crystal	case	method	remark	result
the reaction Hacac* → acac* + H* on Cu(111)	Hacac: acetylacetone (enol), acac: acetylacetonate	harmonic transition-state theory on rev-vdW-DF2	this method missed its lab check on barriers	log10 of the forward rate constant in s⁻¹ (200 °C) 3.5; log10 of the forward rate constant in s⁻¹ (300 °C) 5.1; log10 of the forward rate constant in s⁻¹ (400 °C) 6.2; log10 of the backward rate constant in s⁻¹ (300 °C, per site at unit coverages) 5.7; log10 of the reaction probability per collision from the gas (300 °C) -6.6
surface reaction CH3CH(ads) → CH2CH(ads) + H(ads) on the Mo/N-terminated (001) plane of β-Mo2N	-	harmonic transition-state theory on r2SCAN+rVV10//rev-vdW-DF2	the same calculation in rev-vdW-DF2 missed its lab check on barriers	log10 of the forward rate constant in s⁻¹ (200 °C) 8.9; log10 of the forward rate constant in s⁻¹ (300 °C) 9.6; log10 of the forward rate constant in s⁻¹ (400 °C) 10.1; log10 of the backward rate constant in s⁻¹ (300 °C, per site at unit coverages) 6.0
the reaction C2H5* → CH3* + CH2* on Si-terminated C49-TiSi2(021) (axes a < c < b)	-	harmonic transition-state theory on RPBE//rev-vdW-DF2	-	log10 of the forward rate constant in s⁻¹ (200 °C) -8.5; log10 of the forward rate constant in s⁻¹ (300 °C) -4.6; log10 of the forward rate constant in s⁻¹ (400 °C) -1.9; log10 of the backward rate constant in s⁻¹ (300 °C, per site at unit coverages) -4.6
reaction Ru(Me-amd)2(CO)2* → Ru(CH3NC(CH3)NCH2)(Me-amd)(CO)2* + H* on Ru(0001)	Me-amd: N,N'-dimethylacetamidinate	harmonic transition-state theory on optB88-vdW//rev-vdW-DF2	the same calculation in rev-vdW-DF2 missed its lab check on barriers	log10 of the forward rate constant in s⁻¹ (200 °C) 7.1; log10 of the forward rate constant in s⁻¹ (300 °C) 8.2; log10 of the forward rate constant in s⁻¹ (400 °C) 9.0; log10 of the backward rate constant in s⁻¹ (300 °C, per site at unit coverages) -4.4; log10 of the reaction probability per collision from the gas (300 °C) 0.0